Simulation summary

α-aluminum oxide, C_O, defect conc. 1E20/cm³, zero charge, 2 unpaired e⁻ by PBEsol (partly with r²SCAN force constants) + T-matrix and Boltzmann transport (remark: the same calculation in r2SCAN missed its lab check; leaves out scattering by the defect's spin or reorientation) → average inverse relaxation time for phonon-defect scattering at 2 THz 0.15 ns⁻¹, average inverse relaxation time for phonon-defect scattering at 3 THz 0.83 ns⁻¹, average inverse relaxation time for phonon-defect scattering at 4 THz 2.8 ns⁻¹, average inverse relaxation time for phonon-defect scattering at 6 THz 27 ns⁻¹, average inverse relaxation time for phonon-defect scattering at 8 THz 59 ns⁻¹, average inverse relaxation time for phonon-defect scattering at 12 THz 80 ns⁻¹
α-cristobalite SiO2(101) with 4.9 single silanols per nm², band of the Si-O stretch of OH bonded to Si (mixed with the bend of OH bonded to Si; motion of the slab's own bonds; the lower in wavenumber of 2 such; one mode per cell) at the reacting site after the step O-H* + Hf(MeCp)2Me(OMe) → O-Hf(MeCp)Me(OMe)* + MeCpH, 1.6 nm² cell by DFT (PBEsol) (remark: not checked against measurements; the product may have lower forms) → absolute IR intensity A per cell (E-field perpendicular to the surface) 71 km/mol
HfO2 (Pca21), Lu on Hf's site, charge +1, spin 1, about C1 symmetry, nucleus: Hf with 7 O at 2.02 to 2.18 Å, 3.13 Å from the atom with the most spin by hybrid DFT (HSE06) (remark: a lower, rearranged state exists; the electron may be partly the host's own) → spin density integrated over the atom's Voronoi cell -0.025 electrons, PAW-sphere s spin population of the atom -0.001 electrons, p-orbital spin population in the atom's PAW sphere -0.001 electrons, atomic d spin population ρd (PAW sphere) -0.024 electrons
β-Si₃N₄(101̄0) with a mixed termination of 4.5 NH₂ nm⁻² and 4.5 NH nm⁻², etch step (*N)2SiF2 + HF(g) + HF(g) → (*N)SiF3 + *NH + HF(g) (HF breaking the Si-N back bond, with a second HF as the proton's relay; once the site has reacted with 1 HF), simulation cell of 1.32 nm² by RPBE//r²SCAN+rVV10 (remark: not checked against measurements) → ΔE_rxn with reactants and products at infinite separation -0.65 eV, ΔE_rxn from isolated reactants to adsorbed products (before desorption) -0.90 eV, energy required to desorb the volatile reaction product 0.25 eV
adsorbed CH₃N(CH₃)CH₂C(CH₃)O on Al-terminated Ni₂Al₃(101̄1) by r²SCAN+rVV10//rev-vdW-DF2 (remark: the same calculation in rev-vdW-DF2 missed its lab check) → adsorption energy, with more negative values meaning stronger binding -3.34 eV, E_form using CH₄, H₂O, NH₃ and H₂ gases as references 2.76 eV
isolated Pt adatom on Ir(111) under 1.5% biaxial tensile strain by transition-state theory on RPBE with r²SCAN+rVV10's prefactor (remark: not checked against measurements) → single-path hopping rate in the most favorable direction at 25 °C 1.9e+08 s⁻¹, single-path hopping rate in the most favorable direction at 100 °C 1.2e+09 s⁻¹, single-path hopping rate in the most favorable direction at 250 °C 9.2e+09 s⁻¹, single-path hopping rate in the most favorable direction at 400 °C 2.9e+10 s⁻¹
amorphous InGaZnO4 with 6.9 OH per nm², band of the Ga-O stretch of OH bonded to Ga (the higher in wavenumber of 2 such; one mode per cell) at the reacting site before the step O-H* + TiCl4 → O-TiCl3* + HCl, 1.2 nm² cell by DFT (PBEsol) (remark: not checked against measurements; one small patch, and a learned potential made the glass) → absolute IR intensity A per cell (E-field perpendicular to the surface) 22 km/mol
wurtzite aluminum nitride, Os_Al, charge -2, spin 3/2, about C3v symmetry, nucleus: Al with 4 N at 1.87 to 1.90 Å, 5.22 Å from the atom with the most spin, mean of 6 alike by DD-PBE0 on HSE06 geometries (remark: the isotropic part lacks core polarization) → isotropic component of the aluminum-27 hyperfine interaction 3.14 MHz, axial part b of the aluminum-27 hyperfine interaction (A∥ = A_iso + 2b) 0.28 MHz
interstitial H in amorphous Sn-Zn-O with an Sn/Zn atomic ratio of 1/2, 154-atom supercell, sample 5, EF at the CBM, referenced to ½H₂ by DD-PBE0 (remark: a learned potential made the glass; the activation energy is too high, to judge by measurements on In-Ga-Zn oxides) → sum of the lowest formation energy and the long-range migration barrier, charge +1 0.56 eV
wurtzite GaN (P63mc), Mn on Ga's site next to interstitial Be, in its lowest form at each charge by hybrid DFT (HSE06) (remark: the pair may not be bound; a charge isn't stable at this strain; not checked against measurements) → change in defect formation energy at +2% biaxial strain in the (001) plane for charge state +3, with the Fermi level at the VBM -46 meV
bare Cu(111), W atom (bonded to 4 N) of intact adsorbed W(NtBu)2(NMe2)2, coverage 0.67 per nm² by PBEsol ΔSCF on r²SCAN+rVV10 geometries (remark: its lab check passed, but had no case like this; its calibration, in a metal, may not carry over; less sure for a transition metal in a compound) → W 4f7/2 binding energy (referenced to the Fermi level, calibrated to one measured line) 32.95 eV
hydroxylated (111) surface of bixbyite-type In₂O₃ with a bridging OH coverage of 3.4 nm⁻², surface O atom (bonded to 3 In, and to Ga of the adsorbate; 0.4 Å below the adsorbate-free surface's top heavy atom) beside the adsorbed product of the step O-H* + GaEt3 → O-GaEt2* + C2H6, 0.56 nm⁻² coverage by r²SCAN ΔSCF on r²SCAN+rVV10 geometries (remark: its lab check passed, but had no case like this; the product may have lower forms) → binding energy Eb of the oxygen 1s level with respect to the vacuum level of the surface without adsorbates (calibrated to one measured line) 534.12 eV, O 1s chemical shift referenced to the substrate's own O 1s line 0.25 eV, O 1s BE shift from the substrate line (initial-state part only) 0.11 eV, final-state relaxation term in BE(O 1s) − BE(substrate O 1s) 0.14 eV
monoclinic zirconium dioxide, V_O-Al_Zr associate, q = 0, S = 1/2, 3-fold coordinated O site with a mean Zr–O distance of 2.09 Å, approximate C1 symmetry by DD-PBE0 on HSE06 geometries → summed spin population Σρ(Al) 0.05 electrons, summed spin population Σρ(O) 0.32 electrons, summed spin population Σρ(Zr) 0.64 electrons
surface obtained by adding 7.1 H atoms per nm² to bare W(110), recoil ejection of H from the surface, momentum imparted along the outward normal to the topmost atom, H, held to the surface by 3 H-W bonds, 0.85 nm² surface cell at 0 K by r²SCAN+rVV10 on r²SCAN geometries (remark: the same calculation in r2SCAN missed its lab check on differences between elements' cohesive energies) → unrelaxed removal energy of neutral H (all atoms fixed) 3.18 eV
N interstitial at the (101) twin boundary in MnP-type NiSi, Γ = 1/1.01 atoms/nm² by DFT (PBEsol) (remark: not checked against measurements) → most negative segregation energy from an interstitial site in bulk NiSi (negative if segregation is favoured) -1.54 eV
Ti₂CN (I4₁/amd), Nb_Ti, ordered alloy by optB86b-vdW on r²SCAN geometries (remark: not checked against measurements) → solution energy of Nb relative to bulk Nb and bulk Ti 1.05 eV